DFT results

According to r2SCAN, Cs2VF4 in I4/mmm (remark: not the ground state) has a maximum local spin moment of 2.418 Bohr magnetons.
According to SevenNet-0 (machine-learned potential), Cu2 S2 Sn1 Te1 in #9 has an average volume per atom of 23 Å^3/atom.
According to HISS, Cr1 Ir4 in #87 has a theoretical E_g of 0.0 eV.
According to PBEsol+D3(BJ), a neutral cesium vacancy (V_Cs) in Cs2 Hg3 Se4 in #12 (36-atom cell) has a theoretical largest E_g near the Fermi energy of 0.944 eV and a theoretical E_LUMO − E_HOMO of 0.000 eV. When undoped Cs2 Hg3 Se4 (Ibam) is measured, the band gap is 2.6 eV.
At the LDA level, Ir3 Mn1 in #194 (remark: not the ground state; doubtful: it includes the strain energy of another functional's geometry) shows an E_form of -0.1 eV per atom.
According to HSE06, the (100) surface of In3 Pd2 in #127 (10.9 Å film) has a theoretical E_g of 0.0 eV.
At the HSE06 level, the (11-20) surface of BaHfAs2 in P63/mmc (8.0 Å film) (remark: doubtful: it includes the strain energy of another functional's geometry) shows a surface formation energy of 0.7 J m⁻².
At the OFR2 level, Ba2ScTiO6 in Fm-3m shows a DOS near E_F (about ±0.4 eV) of 0.669 states/eV per atom and a maximum local spin moment of 0.000 Bohr magnetons.